Formula & Symmetry & System & Method & Remark & Energy relative to the P3m1 order with 0% unlike pairs [meV/atom] \\
\hline
WMo2S2Se2Te2 & P3m1 & P3m1 order with 4% unlike pairs & LDA & doubtful: it includes the strain energy of another functional's geometry & -1.691 \\